{"compound": "amorphous Ga-Zn-O with Ga:Zn = 1:5", "system": "O atom (bonded to 4 Zn; 3.54 Å from the defect) at an O vacancy holding two H (charge +2; as one H on metal and a hydroxyl; the missing O was bonded to 2 Ga and 1 Zn; nearest metals Ga at 1.4 Å, Zn at 1.9 Å, Ga at 2.3 Å, Zn at 3.6 Å and Zn at 3.6 Å)", "method": "LAK on r2SCAN geometries", "remark": "such values missed their lab check; a learned potential made the glass; includes a lasting rearrangement of the glass; the sign means little, as η is near 1", "electric quadrupole coupling constant C_Q of the O-17 nucleus [MHz]": 2.23}
{"compound": "Ga₂O₃ in the amorphous phase", "system": "O atom (bonded to 3 Ga at 1.82 to 1.91 Å) (the lower in coupling of 2 such), defect-free quenched configuration #2", "method": "r2SCAN with semicore states", "remark": "such values missed their lab check; a learned potential made the glass", "electric quadrupole coupling constant C_Q of the O-17 nucleus [MHz]": 4.90}
{"compound": "amorphous InGaZnO4 (cooled at 270 K/ps)", "system": "O atom (bonded to 2 In and 1 Zn at 1.92 to 2.20 Å), defect-free, quenched sample 1", "method": "r²SCAN", "remark": "such values missed their lab check; a learned potential made the glass", "electric quadrupole coupling constant C_Q of the O-17 nucleus [MHz]": 3.86, "EFG asymmetry parameter η": 0.77}
{"compound": "amorphous In-Ga oxide (In:Ga = 2:1)", "system": "O atom (bonded to 2 In and 1 Ga; 3.45 Å from the defect) at an O vacancy holding one H (charge +1; as H on metal; the missing O was bonded to 3 In and 1 Ga; nearest metals In at 2.1 Å, Ga at 2.1 Å, In at 2.4 Å, In at 2.6 Å and In at 3.3 Å)", "method": "r²SCAN", "remark": "such values missed their lab check; a learned potential made the glass", "electric quadrupole coupling constant C_Q of the O-17 nucleus [MHz]": 4.58, "EFG asymmetry parameter η": 0.37}
{"compound": "amorphous In-Ga-Zn-O (In:Ga:Zn = 1:3:2)", "system": "O atom (bonded to 3 Ga at 1.85 to 1.94 Å), defect-free quenched configuration #5", "method": "LAK on r2SCAN geometries", "remark": "such values missed their lab check; a learned potential made the glass", "electric quadrupole coupling constant C_Q of the O-17 nucleus [MHz]": 4.67}
{"compound": "amorphous In-Ga-Zn oxide (In:Ga:Zn = 1:1:4)", "system": "O atom (bonded to 1 In, 1 Ga and 2 Zn; 2.81 Å from the defect) at an O vacancy holding one H (charge +1; as H on metal; the missing O was bonded to 1 In and 2 Zn; nearest metals Zn at 1.8 Å, In at 2.0 Å, Zn at 3.0 Å, Zn at 3.1 Å and Ga at 3.1 Å)", "method": "HSE06 on r2SCAN geometries", "remark": "such values missed their lab check; a learned potential made the glass", "electric quadrupole coupling constant C_Q of the O-17 nucleus [MHz]": 3.00}
{"compound": "amorphous In-Ga-O with In:Ga = 1:1", "system": "O atom (bonded to 2 In and 1 Ga; 2.63 Å from the defect) at an O vacancy holding one H (charge -1; as H on metal; the missing O was bonded to 3 In and 1 Ga; nearest metals Ga at 1.7 Å, In at 1.8 Å, In at 2.5 Å, Ga at 3.6 Å and Ga at 3.7 Å)", "method": "LAK on r2SCAN geometries", "remark": "such values missed their lab check; a learned potential made the glass; metals trap two of the electrons, and in HSE06 such forms are almost never as stable as charge +1", "electric quadrupole coupling constant C_Q of the O-17 nucleus [MHz]": 5.19}
{"compound": "amorphous In-Ga-Zn oxide (In:Ga:Zn = 2:1:2)", "system": "O atom (bonded to 3 In; 3.49 Å from the defect) at an O vacancy holding two H (charge +2; as one H on metal and a hydroxyl; the missing O was bonded to 1 In, 1 Ga and 2 Zn; nearest metals Zn at 1.8 Å, Zn at 2.0 Å, Ga at 2.2 Å, In at 2.9 Å and Zn at 3.3 Å)", "method": "LAK on r2SCAN geometries", "remark": "such values missed their lab check; a learned potential made the glass", "electric quadrupole coupling constant C_Q of the O-17 nucleus [MHz]": 3.68}